First-principles data

According to DFT-r2SCAN, orthorhombic B2Se3 in Cmc21, no. 36 has a density of 4.933 g/cm³, a mean distance to the nearest neighbour of 2.044 Å, a lattice constant a of 10.22 Å, a lattice constant b of 6.030 Å, a lattice constant c of 5.648 Å and a mean distance from the Se site to its first shell of neighbours of 2.080 Å.
At the DFT-PBEsol level, tetragonal Sc2TiZnC in P4/mmm, no. 123 (remark: without LO-TO splitting) shows a highest zone-center phonon of 549 cm-1.
According to TPSSh, Sc2Ga3N5 in Imm2 (on the lattice of Sc2Al3N5) has a calculated band gap of 3.2 eV.
At the DFT-PBEsol level, K4NaLi3S2Se2 in Fmm2 shows a formation energy of -1.2 eV/atom.
According to DFT-PBEsol, cubic ordered Mo0.75W0.25 in Pm-3n, no. 223 has an electron-phonon coupling constant λ of 0.396 and an electrons' mean free path at 300 K of 6.509 nm.
According to DFT-r2SCAN, stannite Cu2MnSnSe4 in I-42m (+1% biaxial strain in the (001) plane) (remark: without LO-TO splitting) has a highest zone-center phonon of 222 cm-1.
According to MACE-MPA-0 (machine-learned potential), Pb2Sn2SeTe3 in R3m (-0.5% biaxial strain in the (0001) plane) has a volume of 33 Å³/atom.
According to PET-MAD-S 1.6 (machine-learned potential), rhombohedral Li4BaSb2 in R-3m, no. 166 has a formation energy of -0.9 eV/atom.